DFT results

Calculations on the recoil ejection of HfF from the surface of hydroxylated monoclinic HfO2(001), with 7.6 bridging OH per nm², then modified (OH replaced by F: 5.7 per nm²) (kick along the outward normal to the group HfF as a whole with ligands that it shared with its neighbours, which has 4 Hf-O, 1 Hf-F and 1 F-Hf bonds to the surface and whose Hf lies 1.16 Å below the highest atom, 1.06 nm² cell at 0 K, one trajectory after a recoil of 16.4 eV, the departing fragment being the kicked atoms with any ligands that hung on them, less any that have broken away) with r2SCAN molecular dynamics (remark: may be off, as the trajectory didn't conserve energy well) yield a kinetic energy associated with the fragment's normal velocity at 161.8 fs of 0.80 eV and a kinetic energy associated with the fragment's normal velocity at 223.3 fs of 0.49 eV. With r2SCAN molecular dynamics, we obtain for the recoil ejection of Cl from the surface of Si(100)(2×1) with H–Si–Si–H dimers after taking up 5.1 × 10¹⁴ HCl/cm² (kick along the outward normal to the Cl atom, which has 1 Cl-Si bond to the surface and is outermost, 1.18 nm² cell at 0 K, one trajectory after a recoil of 4.585 eV, the departing fragment being the kicked atoms with any ligands that hung on them, less any that have broken away) a kinetic energy associated with the fragment's normal velocity at 10.37 fs of 4.02 eV, a kinetic energy associated with the fragment's normal velocity at 22.62 fs of 2.83 eV, a kinetic energy associated with the fragment's normal velocity at 38.02 fs of 1.50 eV, a kinetic energy associated with the fragment's normal velocity at 60.02 fs of 0.28 eV, a kinetic energy associated with the fragment's normal velocity at 123.82 fs of 0.05 eV and a kinetic energy associated with the fragment's normal velocity at 233.82 fs of 0.20 eV. Calculations on the recoil ejection of MoH2 from the surface of initially bare Mo(110), then modified (added H: 28.6 per nm²) (kick along the outward normal to the group MoH2 as a whole, which has 6 Mo-Mo and 5 Mo-H bonds to the surface and whose Mo lies 1.59 Å below the highest atom, 0.84 nm² cell at 0 K, one trajectory after a recoil of 6.639 eV, the departing fragment being the kicked atoms with any ligands that hung on them, less any that have broken away) with r2SCAN molecular dynamics yield a kinetic energy associated with the fragment's normal velocity at 193.99 fs of 0.53 eV. Calculations on the recoil ejection of F from the surface of Si0.5Ge0.5(100)-(2×1), with one H on each dimer atom, then modified (H replaced by F: 6.5 per nm²) (kick along the outward normal to the F atom, which has 1 F-Si bond to the surface and is outermost, 1.22 nm² cell at 0 K, one trajectory after a recoil of 4.745 eV, the departing fragment being the kicked atoms with any ligands that hung on them, less any that have broken away) with r2SCAN molecular dynamics (remark: may be off, as the trajectory didn't conserve energy well) yield a kinetic energy associated with the fragment's normal velocity at 8.13 fs of 3.43 eV, a kinetic energy associated with the fragment's normal velocity at 18.5 fs of 1.36 eV, a kinetic energy associated with the fragment's normal velocity at 51.68 fs of 1.12 eV and a kinetic energy associated with the fragment's normal velocity at 102.69 fs of 0.30 eV.